HSE06 run on 4H-carborundum in P6_3mc, Al–Mg defect pair (Al_{Si}–Mg_{Si}), 4H polytype, charge -1, spin 1, on the hexagonal site of Si and the quasi-cubic site of Si, about Cs symmetry, nucleus: Si with 4 C at 1.85 to 1.89 Å, 3.84 Å from the atom with the most spin, mean of 2 alike (remark: the isotropic part lacks core polarization) finished: isotropic HFCC of ²⁹Si = 14.2 MHz, A_dip(²⁹Si) (A∥ = A_iso + 2A_dip) = -0.51 MHz
PBEsol on HSE06 geometries run on diamond cubic elemental silicon in Fd-3m, In–S defect pair (In_{Si}–S_{Si}), charge 0, spin 1/2, about C3v symmetry, nucleus: Si with 3 Si at 2.34 to 2.35 Å and 1 S at 2.39 Å, with the most spin, mean of 3 alike (remark: probably depends on the cell's size; the isotropic part lacks core polarization) finished: isotropic HFCC of ²⁹Si = -24.7 MHz, A_dip(²⁹Si) (A∥ = A_iso + 2A_dip) = -9.77 MHz